r²SCAN with half a core hole gives an O atom (neighbours Ga at 1.78 Å (which has 4 O), Ga at 1.97 Å (6 O), Ga at 2.00 Å (6 O)) in amorphous form of Ga2O3 (defect-free quenched configuration #8, spectral broadening 1 eV, measured ZnO peak used as the energy calibration standard) (remark: such values missed their lab check; a learned potential made the glass) an O K-edge onset energy (σ = 0.25 Mb) of 532.40 eV, a normalized first moment of the O K-edge XAS spectrum over 528–548 eV of 539.35 eV, an O K-edge XAS peak position (1st of 3 peaks) of 535.1 eV, an O K-edge absorption peak energy (2nd of 3 peaks) of 539.3 eV and a position of the 3rd of 3 oxygen K-edge X-ray absorption peaks of 546.5 eV.
r²SCAN ΔSCF on r²SCAN+rVV10 geometries predicts that a Mo atom (bonded to 2 O and 2 Cl, and to S of the surface) of intact adsorbed MoO2Cl2 on bare zinc-blende ZnS(110) (coverage 0.82 per nm²) (remark: its lab check passed, but had no case like this; its calibration, in a metal, may not carry over; less sure, as electrons probably drifted into a level that the hole pulls down; functionals disagree widely; less sure for a transition metal in a compound) has a Mo 3d5/2 binding energy (referenced to the vacuum level of the adsorbate-free surface, calibrated to one measured line) of 237.39 eV.